Crystal, Symmetry, System, Theory, Result
gamma-GaSe, R3m, "Rh substituting for Se (site 2 of 2), 1 in 14", r²SCAN+rVV10, a-axis length 3.763 angstrom; unit-cell parameter c 22.81 angstrom; mean distance between the dopant and its 3 nearest neighbours 2.368 angstrom; change in average atomic volume -4.965 %
FePd₂Ni₇, P2/m, -, DFT-r2SCAN, a-axis length 6.217 angstrom; cell parameter along the b axis 2.588 angstrom; unit-cell parameter c 7.496 angstrom
CuInSTe, Cc, -, DFT-r2SCAN, a-axis length 8.303 angstrom; cell parameter along the b axis 8.308 angstrom; unit-cell parameter c 7.200 angstrom
CaNi₂RuO₆, R3, "In incorporated on the Ru sublattice, substitution level 1/4", DFT-r2SCAN, a-axis length 5.170 angstrom; unit-cell parameter c 13.90 angstrom; mean distance between the dopant and its 6 nearest neighbours 2.154 angstrom; change in average atomic volume -0.218 %
CdHg4Se2Te3, R3m, -, DFT-r2SCAN, a-axis length 4.545 angstrom; unit-cell parameter c 55.53 angstrom; crystal density 7.298 g cm⁻³; average distance from each atom to its closest neighbor 2.756 angstrom; shortest interatomic distance d_min 2.673 angstrom
Mn₄SnSb₃, P6̄m2, -, DFT-PBEsol, a-axis length 3.998 angstrom; unit-cell parameter c 10.83 angstrom
alpha-PbO, -, "Ag incorporated on the Pb sublattice, with 12.5% silver", r²SCAN+D3(BJ), a-axis length 4.029 angstrom; unit-cell parameter c 4.871 angstrom; mean distance between the dopant and its 4 nearest neighbours 2.132 angstrom; change in average atomic volume -1.401 %
L12 TiPt3, Pm-3m, "Si substituting for Pt, 1 in 24", DFT-r2SCAN, a-axis length 3.917 angstrom; mean distance between the dopant and its 12 nearest neighbours 2.749 angstrom; change in average atomic volume -0.317 %